First-principles data

ωB97M-V//ωB97X-D3(BJ) run on gas-phase protolytic ligand exchange between ReCl₅ and CH₃CH(CH₃)OH forming Re(CH₃CH(CH₃)O)Cl₄ and HCl finished: Eckart tunnelling factor κ at 100 °C for the highest TS = 1, Eckart tunnelling factor κ at 200 °C for the highest TS = 1, Eckart tunnelling factor κ at 300 °C for the highest TS = 1, Eckart tunnelling factor κ at 400 °C for the highest TS = 1